Calculated properties

Q: What does r2SCAN meta-GGA give for the Ti-F pair (Ti on Ru's site and F off-centre on a vacant Ru site) in Ru (space group P6_3/mmc) (96-site supercell, pair separation 1.95 Å, lattice-site separation 2.71 Å, 4 common host neighbors, F coordinated by 4 Ru) (remark: this method missed its lab check on indium's pairs in Cu and Ag; may include binding to the vacancy beside F; the interaction reaches far, so further shells and periodic images may matter)?
A: The pair binding energy (positive when binding is favorable) is 0.738 eV.